Computed values

The point defect C_{O} in periclase (magnesium oxide) (charge 0, spin 1, about D3d symmetry, nucleus: Mg with 5 O at 2.04 to 2.14 Å and 1 C at 2.18 Å, 2.18 Å from the atom with the most spin, mean of 6 alike) was studied in PBEsol on HSE06 geometries, where its ²⁵Mg NQCC equals -4.88 MHz and its site spin magnetisation (Voronoi-cell integration) equals 0.042 electrons.